Simulation summary

| formula | symmetry | system | functional | surface energy [J/m²] |
|---|---|---|---|---|
| Hf3C2N(103) surface | No. 71 | - | r²SCAN | 1.77 |
| As2OS2(113) surface | No. 129 | - | r²SCAN+rVV10 | 0.15 |
| Ru3Ge7(110) surface | No. 229 | - | GGA-PBEsol | 1.44 |
| C2F6 | C2/m | (011) surface | r²SCAN+rVV10 | 0.11 |